Computed values

amorphous In-Ga oxide (In:Ga = 1:2), In atom (bonded to 6 O; 3.64 Å from the defect) at interstitial H (charge -1; as H on metal; nearest metals In at 1.8 Å, In at 2.0 Å, Ga at 2.8 Å, In at 3.0 Å and In at 3.6 Å) by r2SCAN meta-GGA (remark: such values missed their lab check, which had only other elements; a learned potential made the glass; usually not the lowest form at this charge; includes a lasting rearrangement of the glass) → ¹¹⁵In NQCC (C_Q) 153 MHz, EFG asymmetry parameter η 0.80
In2O3 with an amorphous structure, In atom (bonded to 6 O at 2.09 to 2.53 Å), pristine, quenched model 1 by r2SCAN with semicore states (remark: such values missed their lab check, which had only other elements; a learned potential made the glass) → ¹¹⁵In NQCC (C_Q) -283 MHz
amorphous In-Ga-Zn oxide (In:Ga:Zn = 2:2:1), In atom (bonded to 6 O at 2.14 to 2.37 Å), defect-free, quenched sample 7 by r2SCAN meta-GGA (remark: such values missed their lab check, which had only other elements; a learned potential made the glass) → ¹¹⁵In NQCC (C_Q) -134 MHz, EFG asymmetry parameter η 0.63
InGaZnO4 (amorphous, low density, 4.75 g/cm³), In atom (bonded to 4 O; 3.58 Å from the defect) at interstitial H (charge -1; as H on metal; nearest metals Zn at 1.7 Å, In at 1.9 Å, In at 3.4 Å, Zn at 3.5 Å and Ga at 3.5 Å) by LAK on r2SCAN geometries (remark: such values missed their lab check, which had only other elements; a learned potential made the glass; usually not the lowest form at this charge; includes a lasting rearrangement of the glass) → ¹¹⁵In NQCC (C_Q) -296 MHz
amorphous indium gallium oxide with an atomic In:Ga ratio of 1:1, In atom (bonded to 6 O; 3.44 Å from the defect) at an O vacancy holding one H (charge +1; as H on metal; the missing O was bonded to 2 In and 2 Ga; nearest metals In at 2.2 Å, Ga at 2.4 Å, Ga at 2.4 Å, In at 2.8 Å and Ga at 3.4 Å) by LAK on r2SCAN geometries (remark: such values missed their lab check, which had only other elements; a learned potential made the glass) → ¹¹⁵In NQCC (C_Q) 178 MHz
a-InGaZnO (In:Ga:Zn = 5:1:3), In atom (with a share of the trapped electrons; neighbours O at 2.12, 2.21, 2.22, 2.23 and 2.23 Å; nearest metal Zn at 2.91 Å; 2.06 Å from the defect) at an O vacancy (charge 0; the missing O was bonded to 2 In and 1 Zn; nearest metals In at 1.4 Å, In at 2.1 Å, Zn at 2.2 Å, In at 3.2 Å and Zn at 3.3 Å) by r2SCAN meta-GGA (remark: such values missed their lab check, which had only other elements; a learned potential made the glass; the sign means little, as η is near 1) → ¹¹⁵In NQCC (C_Q) 88 MHz, EFG asymmetry parameter η 0.95
a-InGaZnO (In:Ga:Zn = 3:1:2), In atom (bonded to 5 O; 3.53 Å from the defect) at an O vacancy holding one H (charge -1; as H on metal; the missing O was bonded to 2 In, 1 Ga and 1 Zn; nearest metals Ga at 1.9 Å, Zn at 1.9 Å, In at 2.1 Å, In at 2.3 Å and In at 3.7 Å) by HSE06 on r2SCAN geometries (remark: such values missed their lab check, which had only other elements; a learned potential made the glass; metals trap two of the electrons, and in HSE06 such forms are almost never as stable as charge +1) → ¹¹⁵In NQCC (C_Q) -283 MHz
a-InGaZnO (In:Ga:Zn = 1:1:4), In atom (bonded to 6 O; 3.77 Å from the defect) at interstitial H (charge -1; as H on metal; nearest metals Zn at 1.6 Å, Zn at 1.7 Å, Zn at 2.9 Å, Ga at 3.2 Å and In at 3.5 Å) by HSE06 on r2SCAN geometries (remark: such values missed their lab check, which had only other elements; a learned potential made the glass; usually not the lowest form at this charge; includes a lasting rearrangement of the glass; the sign means little, as η is near 1) → ¹¹⁵In NQCC (C_Q) 165 MHz
a-InGaZnO (In:Ga:Zn = 4:2:3), In atom (bonded to 5 O; to 6 O without the defect; 2.30 Å from the defect) at an O vacancy (charge +2; the missing O was bonded to 4 In; nearest metals In at 2.3 Å, In at 2.3 Å, In at 2.6 Å, In at 2.6 Å and In at 3.3 Å) by LAK on r2SCAN geometries (remark: such values missed their lab check, which had only other elements; a learned potential made the glass) → ¹¹⁵In NQCC (C_Q) -205 MHz
amorphous indium zinc oxide with an atomic In:Zn ratio of 1:1, In atom (neighbours O at 2.10, 2.12, 2.13, 2.31 and 2.41 Å; H at 1.82 Å; nearest metal Zn at 3.11 Å; 1.82 Å from the defect) at interstitial H (charge -1; as H on metal; nearest metals In at 1.8 Å, In at 2.0 Å, In at 2.9 Å, In at 2.9 Å and In at 3.0 Å) by r2SCAN meta-GGA (remark: such values missed their lab check, which had only other elements; a learned potential made the glass; usually not the lowest form at this charge) → ¹¹⁵In NQCC (C_Q) 328 MHz, EFG asymmetry parameter η 0.51
a-InGaZnO (In:Ga:Zn = 1:1:2), In atom (bonded to 4 O; to 5 O without the defect; 2.13 Å from the defect) at an O vacancy (charge 0; the missing O was bonded to 2 In and 2 Zn; nearest metals Zn at 1.7 Å, In at 2.0 Å, In at 2.1 Å, Zn at 2.4 Å and In at 3.2 Å) by LAK on r2SCAN geometries (remark: such values missed their lab check, which had only other elements; a learned potential made the glass) → ¹¹⁵In NQCC (C_Q) -178 MHz
amorphous indium zinc oxide with an atomic In:Zn ratio of 5:1, In atom (bonded to 6 O at 2.15 to 2.25 Å), pristine, quenched model 1 by r2SCAN with semicore states (remark: such values missed their lab check, which had only other elements; a learned potential made the glass; the sign means little, as η is near 1) → ¹¹⁵In NQCC (C_Q) 98 MHz
amorphous indium gallium oxide with an atomic In:Ga ratio of 3:1, In atom (bonded to 5 O; 3.08 Å from the defect) at interstitial H (charge -1; as H on metal; nearest metals In at 1.8 Å, In at 2.2 Å, In at 2.5 Å, In at 3.0 Å and In at 3.1 Å) by LAK on r2SCAN geometries (remark: such values missed their lab check, which had only other elements; a learned potential made the glass; usually not the lowest form at this charge) → ¹¹⁵In NQCC (C_Q) 203 MHz
a-InGaZnO (In:Ga:Zn = 2:1:2), In atom (bonded to 6 O; 3.45 Å from the defect) at interstitial H (charge -1; as a hydroxyl; nearest metals Zn at 2.3 Å, Zn at 2.4 Å, In at 2.5 Å, In at 2.7 Å and In at 3.3 Å) by r2SCAN meta-GGA (remark: such values missed their lab check, which had only other elements; a learned potential made the glass; metals trap two of the electrons, and in HSE06 such forms are almost never as stable as charge +1; includes a lasting rearrangement of the glass) → ¹¹⁵In NQCC (C_Q) -230 MHz, EFG asymmetry parameter η 0.24
a-InGaZnO (In:Ga:Zn = 3:2:1), In atom (bonded to 5 O; to 6 O without the defect; 2.23 Å from the defect) at an O vacancy (charge +2; the missing O was bonded to 2 In and 2 Ga; nearest metals In at 2.2 Å, Ga at 2.2 Å, Ga at 2.3 Å, In at 2.4 Å and In at 3.0 Å) by HSE06 on r2SCAN geometries (remark: such values missed their lab check, which had only other elements; a learned potential made the glass; includes a lasting rearrangement of the glass) → ¹¹⁵In NQCC (C_Q) -283 MHz
a-InGaZnO (In:Ga:Zn = 5:1:6), In atom (bonded to 6 O at 2.09 to 2.32 Å), pristine, quenched model 1 by HSE06 on r2SCAN geometries (remark: such values missed their lab check, which had only other elements; a learned potential made the glass) → ¹¹⁵In NQCC (C_Q) 196 MHz
a-InGaZnO (In:Ga:Zn = 10:1:1), In atom (bonded to 6 O at 2.08 to 2.46 Å), pristine, quenched model 3 by LAK on r2SCAN geometries (remark: such values missed their lab check, which had only other elements; a learned potential made the glass) → ¹¹⁵In NQCC (C_Q) -288 MHz
a-InGaZnO (In:Ga:Zn = 1:3:2), In atom (bonded to 4 O and 1 H; to 5 O without the defect; 1.83 Å from the defect) at an O vacancy holding one H (charge -1; as H on metal; the missing O was bonded to 2 In, 1 Ga and 1 Zn; nearest metals Ga at 1.8 Å, In at 1.9 Å, Zn at 2.6 Å, In at 3.0 Å and Ga at 3.6 Å) by HSE06 on r2SCAN geometries (remark: such values missed their lab check, which had only other elements; a learned potential made the glass; it may ionize in a larger cell; metals trap two of the electrons, and in HSE06 such forms are almost never as stable as charge +1) → ¹¹⁵In NQCC (C_Q) 191 MHz
a-InGaZnO (In:Ga:Zn = 4:1:1), In atom (bonded to 6 O at 2.15 to 2.27 Å), pristine, quenched model 3 by HSE06 on r2SCAN geometries (remark: such values missed their lab check, which had only other elements; a learned potential made the glass) → ¹¹⁵In NQCC (C_Q) 173 MHz
a-InGaZnO (In:Ga:Zn = 3:1:1), In atom (bonded to 5 O at 2.11 to 2.27 Å), pristine, quenched model 1 by LAK on r2SCAN geometries (remark: such values missed their lab check, which had only other elements; a learned potential made the glass) → ¹¹⁵In NQCC (C_Q) -106 MHz